Calculated properties

compound	symmetry	case	method	remark	theoretical band gap [eV]	lab value
Hf3Zn2	No. 123	(101) surface plane, 12.7 Å thick layer	HISS	-	0.00	-
Pd2Au3Sn2	No. 12	(010) surface plane, 3.5 Å thick layer	DFT-r2SCAN	-	0.00	-
Lu2Cu2In	P4/mbm	-	DFT-HSE06	-	0.00	-
CoAsO4	Imma	(110) surface, 4.0 Å film	DFT-PBEsol	-	0.38	-
HfZrBiSb	-	thin (11-20)-oriented layer, roughly 10 Å in thickness, outermost Bi sites occupied by Pb	DFT-HSE06	-	0.00	-
SrTiN2	-	thin (100)-oriented layer, roughly 10 Å in thickness, outermost Ti sites occupied by Zr	DFT-r2SCAN	-	1.42	-
dititanium carbide	No. 62	(100) surface plane, 19.8 Å thick layer	DFT-HSE06	-	0.00	-
Hf3TiSe8	No. 166	-	HSE06+D3	-	0.72	-
BiSF	No. 156	ultrathin sheet, 2 monolayers	HSE06+D3	-	1.95	-
Ti2Nb2CN3	No. 99	(110) surface plane, 6.5 Å thick layer	r²SCAN+rVV10	-	0.00	-
Sr3PtGa3Ge2	P-62m	(10-10) surface, 12.4 Å film	HSE12s	-	0.00	-
PtSeS	No. 156	-	N12-SX	-	0.80	-
Y5Pd4In	No. 123	(110) surface plane, 9.9 Å thick layer	DFT-HSE06	-	0.00	-
CoAg3Zn4	P4/mmm	(110) surface, 6.0 Å film	PBEsol+DMFT	-	0.00	-
TiMoSn	No. 139	-	DFT-r2SCAN	-	0.00	-
cadmium diarsenide	No. 98	-	DFT-HSE06	-	0.98	band gap 1.0 eV (approximate value, crystalline)
Sc4Zn3Al	No. 166	(11-20) surface plane, 11.7 Å thick layer	DFT-HSE06	-	0.00	-
PdZn3	No. 221	(111) surface plane, 4.4 Å thick layer	r²SCAN+rVV10	-	0.00	-
AlSiP	No. 8	-	DFT-HSE06	-	1.74	-
HfZr2N	No. 36	(100) surface plane, 4.8 Å thick layer	r²SCAN+SOC	-	0.00	-
TiSnSb	No. 70	(010) surface plane, 12.1 Å thick layer	DFT-HSE06	-	0.00	-
Cd2SSe	No. 59	(100) surface plane, 7.8 Å thick layer	DFT (LDA)	doubtful: the gap is so narrow that the bands may be crossed or inverted	0.05	-
Sr2ZnNBi	No. 11	-	DFT-HSE06	-	0.62	-
CdZn4Se4Te	No. 160	-	DFT-PBEsol	-	0.00	-
MgCdSn2F12	I4/mmm	-	DFT-PBEsol	-	0.00	-
CaPdNiP2	I-4m2	(100) surface, 6.0 Å film	DFT-PBEsol	-	0.00	-
PdAuAg4	No. 12	(100) surface plane, 12.8 Å thick layer	DFT-HSE06	-	0.00	-
Fe13CoIr2	No. 123	-	DFT-HSE06	-	0.00	-
Mg3La3Ir2Au	No. 189	(10-10) surface plane, 13.1 Å thick layer	DFT-r2SCAN	-	0.00	-
Fe2CoPtB2	No. 42	(110) surface plane, 7.4 Å thick layer	DFT-HSE06	-	0.00	-
VW	No. 129	-	rev-vdW-DF2	-	0.00	-
ScAlAs2S8	No. 81	-	GW (G₀W₀@PBEsol)	-	2.92	-